First-principles data

transition-state theory on r2SCAN+rVV10 gives the reaction Mo(cht)(CO)3 → MoC10H8O3* (in which its C bonds to the surface's N; Mo(cht)(CO)3 = tricarbonyl(cycloheptatriene)molybdenum) on pristine (100) surface of TiN (1.16 nm² periodic slab, gas held at 10 Pa) (remark: this method missed its lab check on sticking probabilities; the adsorbed molecule has a nearly broken bond; the product can fall back, so it assumes a further step that takes 1 s; with estimated vibrations) a log10 of the site-normalized net reaction rate in s⁻¹ at 150 °C, with competing channels neglected of -7.1, a log10 of the site-normalized net reaction rate in s⁻¹ at 250 °C, with competing channels neglected of -5.7, a log10 of the site-normalized net reaction rate in s⁻¹ at 350 °C, with competing channels neglected of -4.7 and a log10 of the site-normalized net reaction rate in s⁻¹ at 450 °C, with competing channels neglected of -4.1.
ωB97M-V/C-PCM//B3LYP-D4 predicts that the aqueous cleavage of the B-O bond of B(OH)2-OPO(OH)2 (a cluster model of borophosphosilicate glass) by water (neat H₂O, associative path, 3 added explicit H₂O) (remark: this method missed its lab check; in ωB97M-V/SMD it lies below a neighboring minimum, so is no barrier from that side) has a Gibbs energy ΔG of transition state 2 (transfer of hydrogen) relative to the infinitely separated reactants at 25 °C of 5.5 kJ mol⁻¹.
r2SCAN gives rhombohedral Lu₃Pd₄ (space group R3̄) an a_hex of 12.867 angstrom and a c_hex of 5.652 angstrom.
r2SCAN gives fluorine on a selenium site at a coherent twin boundary (CTB) on (111) in cubic zinc monoselenide (space group F4̄3m) (twinned by rotation, not reflection, net charge +1) (remark: not checked against measurements) a dopant segregation energy at the site closest to the fault plane, taken from the side of the polar fault with the lower dopant energy, negative values meaning segregation is favored of -0.020 eV.